Relaxed structures from a DFT study of the reaction Si-O + H2S → Si-SH + H-O of one molecule with one Si-O bond in porous organosilicate glass (SiCOH) with two methyl groups to three Si (modelled as Si27C18O45H54)

They can include metastable forms, forms that only their symmetry keeps from distorting, and reference structures, such as a clean host or a free molecule. Many lattices were held, and may come from another functional. Learned potentials proposed many of the starting structures, and made any amorphous part.

A cell of the film with the gas or its products, at a minimum along the reaction's path (18 C, 56 H, 45 O, 1 S and 27 Si atoms), relaxed in r2SCAN+rVV10:
147
Lattice="13.2797 -0.2623 0.3669 -0.2554 13.3476 0.0317 0.3638 0.0324 12.6453" pbc="T T T"
H 1.466 1.782 0.329
O 4.172 6.819 0.322
Si 3.595 8.336 0.338
H 2.827 2.905 0.468
O 6.731 10.92 0.647
O 9.978 1.732 0.672
O 11.389 5.679 0.71
O 3.412 13.12 0.664
C 2.206 2.193 1.023
Si 12.064 12.293 1.129
O 6.712 2.54 1.203
H 9.49 4.856 1.169
Si 7.423 12.281 1.167
Si 12.418 4.511 1.258
H 1.075 6.147 1.478
O 11.71 8.175 1.493
O 9.047 4.115 1.607
O 6.536 -0.076 1.699
O 11.827 10.803 1.719
Si 3.226 0.857 1.758
H 1.668 2.75 1.795
O 3.127 8.714 1.83
Si 10.001 2.83 1.867
H 12.7 1.186 1.978
O 11.523 3.386 2.023
C 0.376 5.51 2.032
O 0.64 9.569 2.021
Si 6.178 1.408 2.235
Si 12.305 9.402 2.349
O 8.477 11.944 2.346
C 12.49 0.203 2.408
O 4.582 1.487 2.427
H 0.959 4.753 2.562
Si 2.04 9.387 2.835
O 2.411 0.083 2.93
H 11.538 0.281 2.943
H 13.278 -0.034 3.125
H 13.143 5.867 3.142
O 9.524 2.082 3.209
O 2.611 10.848 3.267
O 6.923 1.651 3.646
O 11.704 9.251 3.838
Si 8.5 11.824 3.977
Si 2.21 12.217 4.044
H 1.498 7.326 4.072
H 7.081 9.831 4.192
H 6.111 11.303 4.187
Si 8.425 1.543 4.279
C 1.815 8.34 4.331
O 9.89 11.108 4.383
O 8.757 -0.023 4.581
C 7.041 10.862 4.561
O 0.714 12.039 4.66
H 2.751 8.267 4.894
H 4.433 12.766 4.933
H 11.58 0.146 5.019
H 1.055 8.779 4.987
Si 10.826 9.94 5.016
H 9.141 8.163 5.177
C 3.436 12.613 5.36
H 8.119 3.556 5.598
H 6.985 10.833 5.654
H 3.409 0.193 5.836
C 8.496 2.549 5.806
C 12.149 0.133 5.95
C 9.831 8.653 5.871
H 12.802 1.014 5.959
O 11.855 10.629 6.061
H 3.498 11.819 6.111
H 9.525 2.642 6.161
Si 12.843 11.913 6.17
H 10.486 7.884 6.291
H 7.889 2.117 6.607
H 9.246 9.082 6.691
H 11.438 0.223 6.775
O 0.25 12.092 7.273
H 3.165 4.35 7.446
H 1.593 1.624 7.534
H 11.595 2.638 7.795
H 2.823 0.487 8.118
H 5.836 0.79 8.117
H 10.105 1.732 8.083
H 4.095 5.701 8.103
H 2.325 5.728 8.159
C 3.204 5.085 8.257
C 1.86 0.949 8.356
C 10.882 2.332 8.566
Si 0.332 12.996 8.619
H 7.028 1.908 8.811
H 0.634 8.503 8.836
C 6.322 1.104 9.046
H 10.4 3.229 8.967
H 12.747 4.604 8.954
H 2.097 7.54 9.149
H 2.19 9.302 9.073
O 12.393 0.022 9.253
H 1.99 1.546 9.258
H 6.889 0.256 9.443
C 1.569 8.462 9.404
O 4.266 2.946 9.708
H 6.609 9.773 9.735
H 6.451 5.862 9.84
O 0.708 11.998 9.833
Si 11.656 1.319 9.891
Si 3.248 4.2 9.873
C 12.714 4.865 10.017
H 5.646 7.417 10.127
O 1.784 3.623 10.245
H 13.213 5.826 10.152
Si 5.092 1.679 10.282
H 11.662 4.989 10.298
H 7.85 10.883 10.344
C 6.15 6.575 10.615
C 7.205 10.038 10.613
O 4.059 0.489 10.696
O 12.753 2.131 10.777
H 10.624 7.16 10.811
O 10.441 0.837 10.867
H 7.853 9.193 10.857
H 8.766 2.527 11.027
Si 13.511 3.548 11.032
O 3.742 5.152 11.099
H 7.062 6.958 11.084
S 8.312 3.786 11.178
Si 1.29 8.599 11.216
Si 1.107 11.568 11.326
H 10.829 8.818 11.413
O 2.714 11.581 11.477
O 0.618 10.045 11.571
O 5.306 11.859 11.591
O 5.804 2.103 11.684
C 10.682 7.775 11.713
O 0.225 7.493 11.763
Si 3.901 12.624 11.799
Si 5.042 5.78 11.856
O 2.708 8.427 11.969
Si 6.146 10.536 12.03
H 9.72 7.712 12.233
Si 10.275 0.423 12.422
Si 6.683 3.237 12.432
O 0.458 12.548 12.431
O 5.131 9.363 12.491
O 13.483 3.859 12.617
O 8.569 13.061 12.603
O 5.827 4.591 12.652
Si 12.032 7.243 12.843
O 11.155 12.702 12.838

A cell of the film after the reaction (18 C, 56 H, 45 O, 1 S and 27 Si atoms), relaxed in r2SCAN+rVV10:
147
Lattice="13.2797 -0.2623 0.3669 -0.2554 13.3476 0.0317 0.3638 0.0324 12.6453" pbc="T T T"
H 1.442 1.747 0.339
O 4.159 6.824 0.322
Si 3.585 8.34 0.326
H 2.815 2.861 0.427
O 10.013 1.681 0.685
O 11.379 5.696 0.722
O 6.693 10.938 0.678
O 3.428 13.104 0.69
C 2.196 2.17 1.009
H 9.581 4.879 1.097
O 6.686 2.574 1.25
Si 7.405 12.295 1.183
Si 12.048 12.289 1.156
Si 12.41 4.527 1.269
O 9.064 4.109 1.385
H 1.04 6.189 1.51
O 11.679 8.186 1.524
O 6.534 -0.045 1.715
Si 3.215 0.847 1.769
H 1.676 2.753 1.774
Si 9.989 2.838 1.811
O 3.101 8.717 1.812
O 11.845 10.811 1.785
H 12.667 1.205 1.954
O 11.497 3.413 2.029
C 0.363 5.519 2.052
O 0.613 9.528 2.084
Si 6.156 1.426 2.265
C 12.469 0.23 2.408
O 4.558 1.491 2.448
Si 12.284 9.394 2.403
O 8.456 11.953 2.365
H 0.97 4.76 2.552
O 2.392 0.075 2.935
H 11.521 0.311 2.949
Si 2.039 9.371 2.853
H 13.265 0.015 3.122
O 9.448 2.188 3.177
H 13.124 5.841 3.188
O 2.599 10.84 3.267
O 6.886 1.661 3.687
O 11.657 9.234 3.883
Si 8.51 11.877 3.994
Si 2.19 12.206 4.046
H 1.6 7.287 4.089
H 6.121 11.382 4.243
Si 8.409 1.599 4.276
C 1.873 8.313 4.349
H 7.085 9.907 4.32
O 9.896 11.151 4.394
O 8.804 0.045 4.56
C 7.05 10.955 4.636
O 0.692 12.02 4.654
H 2.814 8.281 4.908
H 4.403 12.767 4.949
H 11.613 0.174 5.021
H 1.097 8.716 5.01
Si 10.795 9.965 5.049
H 9.062 8.236 5.243
C 3.406 12.604 5.371
H 8.09 3.593 5.629
H 6.999 10.981 5.729
C 8.493 2.592 5.812
H 3.369 0.179 5.851
C 9.757 8.729 5.929
C 12.168 0.15 5.96
H 12.834 1.02 5.983
O 11.838 10.644 6.089
H 3.469 11.806 6.117
H 9.526 2.698 6.15
Si 12.841 11.917 6.181
H 10.382 7.957 6.386
H 7.911 2.13 6.615
H 9.174 9.203 6.725
H 11.448 0.248 6.777
O 0.272 12.092 7.273
H 1.675 1.592 7.531
H 3.111 4.342 7.455
H 11.552 2.661 7.819
H 5.748 0.744 8.108
H 10.065 1.757 8.13
H 4.041 5.703 8.093
H 2.874 0.451 8.17
H 2.272 5.716 8.176
C 3.157 5.08 8.263
C 1.91 0.928 8.371
C 10.856 2.347 8.602
Si 0.35 13.002 8.617
H 6.985 1.856 8.715
H 0.543 8.506 8.871
C 6.273 1.078 9.01
H 10.39 3.238 9.032
H 12.757 4.614 8.969
H 2.106 9.307 9.046
H 2.017 7.546 9.137
O 12.424 0.062 9.209
H 2.017 1.537 9.268
H 6.846 0.235 9.411
C 1.498 8.469 9.405
O 4.276 2.968 9.713
H 6.399 5.857 9.823
H 6.672 9.777 9.753
O 0.679 12.008 9.85
Si 11.655 1.315 9.898
Si 3.232 4.203 9.883
C 12.727 4.87 10.034
H 7.827 3.535 10.192
H 13.235 5.826 10.174
H 5.662 7.429 10.176
Si 5.099 1.697 10.281
O 1.782 3.6 10.269
H 11.677 5.004 10.316
H 7.893 10.884 10.404
C 6.145 6.555 10.628
O 4.067 0.528 10.744
C 7.236 10.043 10.652
O 12.739 2.133 10.798
H 10.646 7.182 10.819
O 10.477 0.757 10.864
H 7.871 9.194 10.92
Si 13.508 3.543 11.049
O 3.718 5.167 11.1
H 7.083 6.881 11.085
Si 1.277 8.613 11.225
Si 1.092 11.585 11.341
S 8.464 3.742 11.361
H 10.851 8.842 11.418
O 2.701 11.613 11.477
O 5.883 2.145 11.631
O 0.617 10.059 11.595
O 5.295 11.857 11.579
C 10.694 7.801 11.719
O 0.228 7.509 11.808
Si 3.901 12.633 11.813
Si 5.024 5.773 11.866
O 2.716 8.44 11.935
Si 6.141 10.544 12.041
H 9.723 7.743 12.225
Si 10.27 0.385 12.417
Si 6.704 3.262 12.463
O 5.127 9.366 12.489
O 0.442 12.555 12.454
O 13.476 3.87 12.633
O 8.553 13.049 12.607
O 5.772 4.57 12.675
Si 12.026 7.265 12.867
O 11.125 12.644 12.869

A cell of the film after the gas was taken out (18 C, 54 H, 45 O and 27 Si atoms), relaxed in r2SCAN+rVV10:
144
Lattice="13.2797 -0.2623 0.3669 -0.2554 13.3476 0.0317 0.3638 0.0324 12.6453" pbc="T T T"
Si 6.655 3.278 0.297
O 10.125 1.545 0.425
O 3.366 0.463 0.523
O 8.247 3.384 0.54
O 4.185 6.5 0.608
O 5.014 8.983 0.64
Si 3.702 8.036 0.708
O 6.693 10.978 0.715
Si 11.994 4.642 0.992
Si 12.072 12.317 1.03
Si 7.425 12.359 1.081
O 11.655 8.313 1.178
Si 9.528 2.754 1.304
H 1.34 2.496 1.397
O 6.579 0.087 1.549
O 10.654 3.878 1.501
O 5.955 2.637 1.608
H 12.509 1.292 1.72
H 0.628 5.951 1.739
O 12.001 10.872 1.749
H 2.881 3.263 1.784
Si 3.035 0.85 2.064
C 2.184 2.475 2.092
O 2.916 8.225 2.094
O 0.544 9.333 2.062
C 12.35 0.333 2.224
Si 12.25 9.365 2.248
O 8.509 12.098 2.25
C 12.989 5.191 2.437
Si 5.959 1.268 2.467
H 11.385 0.387 2.739
H -0.005 4.606 2.7
O 9.097 2.193 2.751
O 1.923 13.02 2.809
O 4.449 0.919 2.888
H 13.14 0.183 2.963
H 12.416 5.899 3.045
Si 1.853 9.069 2.985
H 1.817 2.719 3.094
O 2.537 10.499 3.359
O 11.491 9.133 3.657
O 6.824 1.439 3.822
Si 8.561 11.976 3.877
Si 2.044 11.91 3.996
Si 8.426 1.613 4.108
H 6.896 10.191 4.145
H 6.134 11.781 4.15
H 1.014 7.144 4.256
O 9.854 11.105 4.275
O 9.035 0.138 4.432
C 1.429 8.125 4.505
C 7.004 11.219 4.506
O 0.541 11.701 4.574
H 11.675 -0.004 4.864
H 8.835 8.189 4.889
Si 10.662 9.826 4.87
H 4.23 12.445 4.987
H 2.316 7.971 5.127
H 0.686 8.67 5.097
H 8.288 3.73 5.317
C 3.195 12.435 5.333
C 8.716 2.744 5.518
C 9.537 8.587 5.628
H 6.969 11.206 5.599
H 3.214 0.095 5.654
H 9.788 2.868 5.699
C 12.099 -0.087 5.865
H 12.782 0.756 6.02
H 10.111 7.747 6.031
O 11.689 10.389 6
Si 12.713 11.651 6.11
H 3.117 11.749 6.184
H 8.26 2.351 6.432
H 8.962 9.025 6.449
H 11.281 0.007 6.585
O 0.172 11.846 7.196
H 1.858 1.306 7.394
H 10.235 1.898 7.943
H 11.722 2.85 7.877
H 3.017 3.84 8.033
H 2.948 0.126 8.149
C 1.995 0.651 8.262
H 6.248 0.772 8.29
H 4.464 4.737 8.499
Si 0.33 12.829 8.482
H 7.058 2.315 8.619
C 10.977 2.421 8.553
H 0.354 4.687 8.647
C 3.445 4.483 8.809
H 2.863 5.408 8.838
H 1.167 8.952 8.912
O 12.469 0.038 8.97
C 6.8 1.339 9.045
H 10.465 3.24 9.067
H 2.07 1.277 9.157
H 2.385 7.687 9.163
H 2.857 9.392 9.167
H 7.736 0.812 9.265
C 2.073 8.69 9.47
Si 11.721 1.242 9.753
O 0.543 11.894 9.793
H 6.242 5.942 9.897
C 13.33 4.666 10.038
H 12.265 4.917 10.028
H 0.592 5.826 9.989
H 4.979 7.157 10.174
H 11.45 7.629 10.156
H 5.345 9.773 10.229
O 4.413 2.308 10.316
Si 3.45 3.607 10.435
H 6.39 11.203 10.351
O 10.511 0.601 10.637
Si 5.826 1.552 10.588
H 7.059 9.592 10.643
O 12.804 1.951 10.742
C 5.784 6.59 10.652
O 1.951 3.121 10.832
Si 0.373 3.525 10.828
C 6.175 10.221 10.785
H 11.559 9.233 10.904
H 6.548 7.299 10.984
C 11.289 8.186 11.085
O 2.76 12.439 11.082
O 5.456 0.093 11.211
Si 1.264 11.833 11.236
H 10.222 8.153 11.323
Si 1.774 8.789 11.286
O 6.724 2.399 11.644
O 4.014 4.559 11.624
O 0.601 7.764 11.745
O 1.307 10.289 11.703
Si 5.175 5.6 12.083
O 3.137 8.411 12.071
Si 3.978 12.797 12.087
Si 10.31 0.232 12.194
O 0.48 12.678 12.359
O 8.561 12.98 12.428
Si 12.284 7.493 12.466
Si 5.768 10.418 12.57
O 13.222 3.65 12.711
O 6.428 4.787 12.721
O 11.881 5.942 12.733
O 11.145 12.486 12.687
O 4.506 11.432 12.771

A cell of the film with the gas or its products, at a minimum along the reaction's path (18 C, 56 H, 45 O, 1 S and 27 Si atoms), relaxed in r2SCAN+rVV10:
147
Lattice="13.1147 -0.3886 -0.0922 -0.3884 13.3201 0.3641 -0.1153 0.3827 12.5071" pbc="T T T"
O 9.833 -0.061 0.014
C 11.47 3.28 0.121
O 3.074 1.096 0.185
Si 10.751 12.295 0.403
Si 8.333 -0.069 0.646
Si 1.945 11.121 0.699
O 0.76 5.07 0.761
H 12.433 8.155 1.03
H 9.781 10.136 1.097
O 7.977 1.43 1.166
H 11.404 2.941 1.161
Si 2.204 5.699 1.169
S 11.437 7.275 1.235
O 1.573 9.678 1.306
H 12.302 6.254 1.372
Si 3.073 0.424 1.648
H 6.209 3.873 1.685
H 7.876 4.476 1.673
H 3.411 3.66 1.795
O 11.564 12.532 1.797
O 1.869 7.117 1.869
O 2.361 12.155 1.874
H 4.464 8.753 2.114
O 4.534 0.608 2.295
C 7.144 3.905 2.252
C 3.121 4.585 2.306
H 6.796 9.426 2.328
O 7.951 12.233 2.283
Si 2.052 8.609 2.44
O 1.979 1.163 2.576
Si 7.769 2.209 2.578
H 4.031 5.061 2.686
C 3.788 8.912 2.961
H 2.489 4.306 3.155
H 6.959 4.444 3.187
O 12.645 10.569 3.165
H 8.264 9.325 3.312
C 7.231 9.691 3.296
H 3.938 9.935 3.322
Si 11.829 11.968 3.281
O 9.182 2.249 3.376
Si 5.525 0.283 3.532
O 6.721 1.365 3.513
Si 7.234 11.51 3.554
O 1.005 8.769 3.671
O 5.716 12.1 3.705
H 4.085 8.223 3.76
Si 1.17 1.153 3.974
H 6.672 9.166 4.075
O 10.454 11.691 4.071
O 12.673 13.041 4.143
H 11.115 6.27 4.186
O 0.582 2.622 4.301
Si 0.214 9.994 4.364
O 4.755 0.397 4.938
Si 9.814 2.062 4.863
O 11.214 2.881 4.884
O 8.02 11.898 4.927
H 9.759 7.078 4.989
O 10.149 0.499 5.142
O 2.147 0.732 5.182
H 2.785 6.193 5.177
C 10.705 6.554 5.16
O 12.2 8.993 5.246
O 1.281 10.894 5.191
Si 9.565 12.219 5.334
Si 12.744 2.812 5.414
H 10.499 5.635 5.718
O 0.085 4.728 5.793
Si 3.501 0.312 5.963
H 8.478 3.77 6.027
H 7.699 2.179 6.096
Si 11.879 7.63 6.073
C 8.661 2.698 6.153
H 3.032 4.779 6.206
C 2.659 5.809 6.195
H 2.419 8.491 6.303
O 0.191 7.27 6.45
H 3.915 9.404 6.573
Si 0.882 5.817 6.683
Si 1.934 10.841 6.679
H 12.641 0.738 6.76
O 2.944 12.101 6.845
C 12.896 1.787 6.941
H 3.283 6.402 6.868
C 2.88 9.276 6.907
H 9.849 10.307 6.853
C 10.05 11.382 6.894
H 3.853 2.457 7.128
H 11.125 11.503 7.073
H 9.072 2.541 7.155
C 3.794 1.401 7.412
H 0.802 2.208 7.431
O 11.236 8.09 7.492
H 12.23 2.167 7.725
O 0.68 10.98 7.715
H 9.516 11.806 7.751
H 4.734 1.135 7.907
H 2.884 8.934 7.946
H 2.986 1.285 8.141
O 0.744 5.439 8.265
H 4.741 10.235 8.966
H 4.609 7.364 9.085
Si 11.483 8.066 9.098
Si 0.428 10.834 9.303
H 4.313 5.674 9.514
O 12.191 6.655 9.484
O 12.485 9.277 9.519
H 2.5 3.641 9.646
Si 0.397 6.13 9.69
H 9.209 7.407 9.69
H 9.386 9.171 9.675
H 4.697 11.847 9.686
C 4.467 6.676 9.925
C 4.692 10.777 9.915
O -0.164 12.229 9.881
C 9.875 8.233 9.96
O 1.849 10.507 9.988
H 3.913 2.651 10.07
O 1.644 7.059 10.153
C 3.073 3.22 10.479
H 5.394 6.666 10.506
H 5.599 10.548 10.483
O 1.317 0.985 10.673
O 0.122 4.937 10.731
Si 3.192 10.326 10.873
H 6.973 0.473 11.043
Si 3.046 7.219 10.965
H 10.009 8.223 11.046
H 3.479 4.045 11.073
Si -0.058 13.047 11.271
O 3.248 8.78 11.377
Si 2.02 2.167 11.55
O 11.598 13.146 11.674
H 9.482 10.784 11.86
H 6.861 12.108 11.87
H 10.906 2.887 11.999
Si -0.019 4.366 12.25
O 3.073 11.307 12.176
O 0.862 3.002 12.315
O 2.978 6.336 12.329
C 6.603 13.1 12.254
O 0.536 12.062 12.418
H 10.757 4.575 12.528
H 11.046 10.294 12.515
C 10.162 10.909 12.709
H 5.592 13.048 12.673

A cell of the film with the gas or its products, at a minimum along the reaction's path (18 C, 56 H, 45 O, 1 S and 27 Si atoms), relaxed in r2SCAN+rVV10:
147
Lattice="13.1147 -0.3886 -0.0922 -0.3884 13.3201 0.3641 -0.1153 0.3827 12.5071" pbc="T T T"
Si 8.331 -0.033 0.106
O 3.268 0.9 0.121
Si 10.851 12.233 0.294
O 0.932 5.011 0.528
Si 2.042 10.98 0.612
H 11.609 2.763 0.892
H 9.787 10.091 0.874
Si 2.352 5.613 1.043
O 8.063 1.256 1.056
O 1.687 9.519 1.171
O 7.536 11.901 1.245
Si 3.246 0.225 1.582
H 3.542 3.535 1.566
H 6.489 3.784 1.665
H 8.182 4.306 1.701
O 11.573 12.513 1.729
O 2.005 6.974 1.843
H 6.756 11.867 1.819
O 2.462 11.975 1.822
C 3.239 4.424 2.129
O 4.727 0.324 2.213
C 7.418 3.739 2.242
H 4.465 8.884 2.346
Si 2.04 8.488 2.38
O 2.186 1.005 2.517
Si 7.95 1.997 2.489
H 8.217 10.202 2.546
H 4.138 4.877 2.559
H 2.59 4.091 2.946
C 3.682 8.893 3.112
O 12.56 10.514 3.139
O 9.383 1.917 3.248
H 7.244 4.239 3.2
Si 11.828 11.961 3.219
O 6.867 1.213 3.43
S 7.659 9.367 3.445
Si 5.701 0.11 3.485
O 0.83 8.639 3.459
H 3.675 9.89 3.567
O 5.934 11.926 3.735
Si 1.333 1.018 3.888
H 3.971 8.165 3.878
O 10.429 11.819 4.008
H 11.221 6.076 4.076
O -0.344 13.377 4.129
O 0.827 2.515 4.226
Si 0.143 9.863 4.256
Si 6.916 10.958 4.642
O 11.416 2.722 4.676
Si 9.98 1.978 4.761
H 2.794 6.203 4.844
H 9.823 6.878 4.823
O 4.904 0.284 4.873
C 10.769 6.368 5.03
O 2.266 0.518 5.103
O 1.292 10.656 5.083
O 12.148 8.866 5.162
O 8.099 11.914 5.202
O 10.234 0.476 5.325
Si 12.918 2.694 5.285
Si 9.686 12.208 5.407
H 8.652 3.9 5.546
H 10.563 5.451 5.59
O 0.199 4.624 5.665
H 5.226 9.515 5.686
H 3.126 4.744 5.777
Si 3.628 0.082 5.858
H 7.867 2.36 5.941
C 8.832 2.876 5.89
C 2.757 5.774 5.851
Si 11.907 7.466 5.96
C 6.007 10.19 6.046
H 3.055 8.533 6.108
O 0.258 7.167 6.281
Si 1.025 5.747 6.479
H 3.437 6.332 6.499
H 12.842 0.628 6.648
Si 1.965 10.675 6.561
O 3.121 11.819 6.574
H 6.701 9.616 6.669
H 10.183 10.201 6.733
H 5.529 10.954 6.665
C 10.371 11.274 6.831
C -0.081 2.079 6.921
H 9.242 2.929 6.904
H 11.456 11.406 6.9
C 2.752 9.071 7.01
H 3.88 2.133 7.189
C 3.868 1.058 7.394
H 0.915 2.169 7.37
O 11.289 7.866 7.411
H 12.309 2.038 7.574
H 2.072 8.426 7.572
H 3.643 9.244 7.619
O 0.774 11.077 7.603
H 9.929 11.625 7.77
H 4.818 0.802 7.875
H 3.061 0.857 8.108
O 1.016 5.391 8.071
H 4.784 7.222 8.954
Si 11.674 7.906 8.99
H 5.108 10.145 9.04
Si 0.548 10.788 9.179
O 12.677 9.148 9.295
O 12.431 6.517 9.363
H 4.581 5.563 9.533
Si 0.651 6.004 9.525
H 4.739 11.826 9.455
H 2.816 3.428 9.553
H 9.591 8.969 9.704
H 9.48 7.205 9.8
O 1.992 10.48 9.829
O -0.102 12.113 9.844
C 4.691 6.603 9.854
C 4.848 10.816 9.864
H 4.185 2.384 9.992
O 1.868 6.94 10.033
C 10.137 8.062 9.98
C 3.366 2.989 10.392
H 5.625 6.69 10.419
O 0.398 4.756 10.509
O 1.504 0.836 10.6
H 7.535 1.518 10.563
H 5.686 10.824 10.569
Si 3.321 10.293 10.742
H 7.069 13.081 10.713
Si 3.251 7.162 10.86
H 3.803 3.804 10.98
C 7.265 0.577 11.052
H 10.355 8.108 11.05
O 3.409 8.741 11.201
Si 0.069 12.948 11.217
H 6.189 0.598 11.261
Si 2.257 1.999 11.467
H 9.897 10.627 11.635
O 11.755 13.119 11.623
H 11.193 2.705 11.714
Si 0.223 4.244 12.051
O 3.156 11.234 12.067
O 1.14 2.908 12.205
H 10.967 4.385 12.245
O 9.801 0.219 12.294
O 3.177 6.337 12.257
C 11.589 3.492 12.364
O 0.624 11.951 12.37
C 10.361 10.823 12.607
H 11.279 10.23 12.676

A cell of the film after the reaction (18 C, 56 H, 45 O, 1 S and 27 Si atoms), relaxed in r2SCAN+rVV10:
147
Lattice="13.1147 -0.3886 -0.0922 -0.3884 13.3201 0.3641 -0.1153 0.3827 12.5071" pbc="T T T"
O 3.258 0.947 0.205
O 7.269 11.535 0.399
Si 7.894 13.036 0.376
O 0.942 5.09 0.487
Si 2.08 10.999 0.621
H 8.048 3.458 0.747
H 9.84 9.971 0.739
H 11.598 2.876 0.836
H 6.374 2.907 0.962
Si 2.377 5.639 1.027
O 1.717 9.535 1.169
H 7.283 11.015 1.223
O 8.129 0.396 1.484
C 7.306 3.141 1.488
H 3.504 3.518 1.52
Si 3.229 0.239 1.651
O 11.485 12.468 1.71
O 2.49 11.982 1.844
O 2.067 6.994 1.852
C 3.22 4.404 2.097
H 7.116 3.989 2.153
O 4.686 0.372 2.321
H 4.48 8.949 2.322
Si 7.906 1.683 2.438
Si 2.075 8.511 2.38
H 4.128 4.822 2.543
O 2.126 0.969 2.579
H 2.556 4.073 2.902
C 3.717 8.932 3.109
S 7.623 9.694 3.119
O 12.564 10.513 3.117
O 9.286 2.041 3.212
Si 11.777 11.931 3.195
H 8.876 10.173 3.251
O 0.858 8.649 3.453
Si 5.602 0.185 3.64
O 6.815 1.244 3.579
H 3.704 9.919 3.583
Si 1.235 1.006 3.923
H 4.025 8.189 3.852
O 10.382 11.725 3.998
O 5.759 11.981 4.043
O 12.659 13 4.023
O 0.744 2.513 4.239
H 11.058 6.065 4.201
Si 0.142 9.862 4.241
O 11.342 2.791 4.64
Si 9.912 2.028 4.713
H 2.722 6.209 4.729
Si 6.875 10.986 4.681
O 4.748 0.498 4.973
H 9.727 6.886 5.042
O 12.117 8.858 5.111
O 1.271 10.657 5.09
O 2.101 0.488 5.179
O 10.2 0.501 5.191
C 10.691 6.386 5.181
Si 12.833 2.732 5.276
O 8.109 11.849 5.268
Si 9.689 12.219 5.4
H 8.561 3.879 5.602
H 5.378 9.278 5.611
O 0.151 4.651 5.655
H 3.095 4.76 5.664
C 2.724 5.789 5.741
H 10.532 5.484 5.781
Si 3.491 0.131 5.933
C 8.784 2.853 5.912
H 7.837 2.308 5.982
Si 11.902 7.504 5.99
C 6.113 9.978 6.017
H 3.14 8.574 6.08
O 0.251 7.192 6.264
Si 1.019 5.768 6.435
H 3.425 6.355 6.359
H 6.877 9.404 6.55
Si 1.972 10.674 6.556
O 3.105 11.843 6.562
H 12.669 0.688 6.67
H 5.597 10.634 6.727
C 12.897 1.746 6.835
H 10.298 10.315 6.829
H 9.232 2.891 6.911
C 10.454 11.398 6.851
H 11.537 11.564 6.867
C 2.796 9.083 6.984
H 3.596 2.133 7.345
H 0.776 2.196 7.385
O 11.366 7.981 7.45
C 3.639 1.052 7.513
H 2.117 8.409 7.512
H 12.178 2.134 7.565
H 3.663 9.267 7.624
O 0.783 11.033 7.616
H 10.041 11.794 7.785
H 4.594 0.832 8.001
O 1.074 5.419 8.029
H 2.834 0.785 8.207
H 4.889 7.234 8.981
Si 11.739 7.943 9.032
H 5.248 10.125 9.146
Si 0.603 10.805 9.207
O 12.516 6.55 9.339
O 12.716 9.19 9.402
H 4.763 11.811 9.387
Si 0.73 6.027 9.491
H 2.884 3.473 9.632
H 4.699 5.584 9.588
H 9.575 7.129 9.798
H 9.604 8.898 9.767
O 2.061 10.501 9.823
O -0.01 12.163 9.84
C 4.787 6.632 9.891
C 4.915 10.852 9.893
O 1.96 6.947 9.996
C 10.191 8.008 10.015
H 4.234 2.411 10.083
H 7.362 0.551 10.251
C 3.418 3.025 10.476
O 0.468 4.777 10.473
H 5.707 6.743 10.473
O 1.531 0.888 10.649
H 5.717 10.98 10.629
Si 3.382 10.32 10.753
Si 3.32 7.185 10.858
H 7.691 2.066 11.106
H 3.855 3.833 11.073
H 10.397 8.025 11.088
C 7.282 1.057 11.219
O 3.458 8.764 11.207
Si 0.115 12.979 11.23
H 6.219 1.138 11.471
Si 2.278 2.044 11.528
H 10.095 10.516 11.53
O 11.781 13.112 11.618
H 11.227 2.761 11.664
Si 0.249 4.304 12.022
H 10.984 4.459 12.136
O 3.191 11.256 12.077
O 1.15 2.966 12.235
C 11.602 3.57 12.3
O 3.22 6.359 12.254
O 0.664 11.978 12.382
C 10.468 10.733 12.535
O 9.374 13.388 12.541
H 11.401 10.18 12.686
Si 10.737 12.542 12.742
